First-principles data

According to PBEsol ΔSCF on r2SCAN geometries, Al on La's site next to Ge on La's site in hexagonal La2O3 (P-3m1) (charge -1, atom: Ge with 3 O at 1.94 to 1.98 Å, part of the defect) (remark: such values missed their lab check) has a Ge 2p core-level binding energy shift relative to substitutional Ge on the La site in charge state +1 of -1.36 eV.